Calculated properties

DFT (r2SCAN) predicts that Ni<sub>9</sub>Rh<sub>2</sub>Cu [P4/mmm] has an avg. Bader vol. (Ni) of 10.6 Å3, an avg. Bader vol. (Rh) of 14.4 Å3 and an avg. Bader vol. (Cu) of 10.7 Å3.
DFT (r2SCAN) gives CaPd<sub>2</sub>SbH [Cmcm] an avg. Bader vol. (Ca) of 14.3 Å3, an avg. Bader vol. (Pd) of 21.9 Å3, an avg. Bader vol. (Sb) of 23.0 Å3 and an avg. Bader vol. (H) of 6.5 Å3.
r2SCAN+U predicts that LiCaCeCl<sub>6</sub> [P-31c] has an avg. Bader vol. (Li) of 3.8 Å3, an avg. Bader vol. (Ca) of 13.6 Å3, an avg. Bader vol. (Ce) of 20.1 Å3 and an avg. Bader vol. (Cl) of 33.6 Å3.
DFT (r2SCAN) predicts that Cs<sub>2</sub>PbHgO<sub>4</sub> [C2] has an avg. Bader vol. (Cs) of 32.9 Å3, an avg. Bader vol. (Pb) of 19.6 Å3, an avg. Bader vol. (Hg) of 23.2 Å3 and an avg. Bader vol. (O) of 16.8 Å3.
r2SCAN+rVV10 gives Rb<sub>3</sub>PaPu<sub>2</sub>S<sub>6</sub> [C2/m] an avg. Bader vol. (Rb) of 27.7 Å3, an avg. Bader vol. (Pa) of 20.8 Å3, an avg. Bader vol. (Pu) of 21.8 Å3 and an avg. Bader vol. (S) of 32.2 Å3.
DFT (r2SCAN) predicts that YPt<sub>6</sub>B<sub>2</sub> [P6/mmm] has an avg. Bader vol. (Y) of 14.8 Å3, an avg. Bader vol. (Pt) of 20.1 Å3 and an avg. Bader vol. (B) of 5.8 Å3.
DFT (r2SCAN) predicts that AgZnSb [C2/m] has an avg. Bader vol. (Ag) of 20.8 Å3, an avg. Bader vol. (Zn) of 16.3 Å3 and an avg. Bader vol. (Sb) of 30.7 Å3.
r2SCAN+rVV10 gives RbSrNbS<sub>4</sub> [P2<sub>1</sub>/m] an avg. Bader vol. (Rb) of 28.5 Å3, an avg. Bader vol. (Sr) of 19.3 Å3, an avg. Bader vol. (Nb) of 14.0 Å3 and an avg. Bader vol. (S) of 35.5 Å3.
r2SCAN+rVV10 gives Tb<sub>4</sub>OsBr<sub>4</sub> [C2/c] an avg. Bader vol. (Tb) of 19.0 Å3, an avg. Bader vol. (Os) of 33.8 Å3 and an avg. Bader vol. (Br) of 34.5 Å3.
r2SCAN+U gives ferrobustamite (Ca<sub>5</sub>FeSi<sub>6</sub>O<sub>18</sub>) an avg. Bader vol. (Ca) of 12.0 Å3, an avg. Bader vol. (Fe) of 10.1 Å3, an avg. Bader vol. (Si) of 2.8 Å3 and an avg. Bader vol. (O) of 16.6 Å3.
DFT (r2SCAN) predicts that SrAgAl<sub>3</sub> [Cmcm] has an avg. Bader vol. (Sr) of 19.4 Å3, an avg. Bader vol. (Ag) of 31.2 Å3 and an avg. Bader vol. (Al) of 19.4 Å3.
DFT (r2SCAN) predicts that LaRh<sub>2</sub>Bi<sub>3</sub> [Pmc2<sub>1</sub>] has an avg. Bader vol. (La) of 21.8 Å3, an avg. Bader vol. (Rh) of 22.2 Å3 and an avg. Bader vol. (Bi) of 26.6 Å3.
r2SCAN+U predicts that CuRu<sub>2</sub>O<sub>6</sub> [C2] has an avg. Bader vol. (Cu) of 8.0 Å3, an avg. Bader vol. (Ru) of 9.9 Å3 and an avg. Bader vol. (O) of 10.5 Å3.
DFT (r2SCAN) predicts that monoclinic silver(I,III) oxide has an avg. Bader vol. (Ag) of 16.0 Å3 and an avg. Bader vol. (O) of 11.1 Å3.
DFT (r2SCAN) predicts that CaAu6Sn [P-1] has an avg. Bader vol. (Ca) of 12.8 Å3, an avg. Bader vol. (Au) of 22.0 Å3 and an avg. Bader vol. (Sn) of 18.5 Å3.
r2SCAN+rVV10 predicts that AgTeBr4 [Cccm] has an avg. Bader vol. (Ag) of 19.8 Å3, an avg. Bader vol. (Te) of 23.1 Å3 and an avg. Bader vol. (Br) of 34.8 Å3.